Computed values

We ran r2SCAN on Cs3KAu2Bi2 [Pm] and found that its average distance from Cs to its 2 nearest neighbors is 3.686 angstrom and its average distance from K to its 2 nearest neighbors is 3.541 angstrom.